Calculated properties

r2SCAN+U run on Mo17O47 (P1) finished: states at the Fermi level = 0.064 per eV per atom
DFT (r2SCAN) run on Heusler GaCrFe2 (Fm-3m) finished: states at the Fermi level = 0.53 per eV per atom
DFT (r2SCAN) run on GaFe3Nb2 (P63/mmc) finished: states at the Fermi level = 0.98 per eV per atom
DFT (r2SCAN) run on Zn8Cu3Pt2 (C2/m) finished: states at the Fermi level = 0.29 per eV per atom
DFT (r2SCAN) run on Ti2SrAs2O (P4/mmm) finished: states at the Fermi level = 0.24 per eV per atom
DFT (r2SCAN) run on AlZr4N2S (P-6m2) finished: states at the Fermi level = 0.34 per eV per atom
DFT (r2SCAN) run on Pt3Sr2O9 (I23) finished: states at the Fermi level = 0.38 per eV per atom
DFT (r2SCAN) run on VCrCuS4 (Imma) finished: states at the Fermi level = 0.33 per eV per atom
DFT (r2SCAN) run on Pd2ZrAl (P63/mmc) finished: states at the Fermi level = 0.68 per eV per atom
DFT (r2SCAN) run on Al4Au7Y3 (C2/m) finished: states at the Fermi level = 0.43 per eV per atom
DFT (r2SCAN) run on Ni2Ca3Si2 (Pbcm) finished: states at the Fermi level = 0.36 per eV per atom
DFT (r2SCAN) run on Ti2SiSb3 (P-4m2) finished: states at the Fermi level = 0.35 per eV per atom
DFT (r2SCAN) run on RuNi4Mo (C2/m) finished: states at the Fermi level = 1.00 per eV per atom
DFT (r2SCAN) run on Ir4NdB4 (P42/n) finished: states at the Fermi level = 0.26 per eV per atom
r2SCAN+rVV10 run on Nb2CoSe4S2 (C2/m) finished: states at the Fermi level = 0.11 per eV per atom
DFT (r2SCAN) run on Y3Si5 (Fdd2) finished: states at the Fermi level = 0.39 per eV per atom
DFT (r2SCAN) run on Ir2RhFe (Pmm2) finished: states at the Fermi level = 0.92 per eV per atom
DFT (r2SCAN) run on CuNiAs (P4/nmm) finished: states at the Fermi level = 0.62 per eV per atom
DFT (r2SCAN) run on Sc6SiBi2 (P-62m) finished: states at the Fermi level = 0.77 per eV per atom
DFT (r2SCAN) run on Pd2MgSb (P63/mmc) finished: states at the Fermi level = 0.27 per eV per atom
DFT (r2SCAN) run on PdIr4Ta5 (P4/mmm) finished: states at the Fermi level = 0.69 per eV per atom
DFT (r2SCAN) run on Nb2HfC2 (Immm) finished: states at the Fermi level = 0.27 per eV per atom
DFT (r2SCAN) run on GaAuZr2 (P4/mmm) finished: states at the Fermi level = 0.84 per eV per atom
r2SCAN+U run on RuNiBa2O6 (Fm-3m) finished: states at the Fermi level = 0.68 per eV per atom
DFT (r2SCAN) run on MgRh3In2 (Cmmm) finished: states at the Fermi level = 0.25 per eV per atom
DFT (r2SCAN) run on CuNbSi (I4/mmm) finished: states at the Fermi level = 0.20 per eV per atom
DFT (r2SCAN) run on Sn2GaPd4 (P1) finished: states at the Fermi level = 0.29 per eV per atom
r2SCAN+U+rVV10 run on MnCuKBr5 (C2/c) finished: states at the Fermi level = 0.077 per eV per atom
DFT (r2SCAN) run on Ga2Mg3La2 (C2/m) finished: states at the Fermi level = 0.54 per eV per atom
DFT (r2SCAN) run on Sr5Si4 (C2/m) finished: states at the Fermi level = 0.32 per eV per atom
DFT (r2SCAN) run on CrW3Nb4 (P4/mmm) finished: states at the Fermi level = 0.72 per eV per atom
DFT (r2SCAN) run on Heusler CuAuZn2 (Fm-3m) finished: states at the Fermi level = 0.23 per eV per atom